Computed values

Crystal; Symmetry; Theory; Remark; DOS within ~0.4 eV of E_F [states/eV per atom]
B2 ZnY; Pm-3m, cubic; PBEsol; doubtful: the average over energy may be far from the value at the Fermi level itself, and can even change the other way; 0.914
AlB2-type TiB₂; -; WC; -; 0.141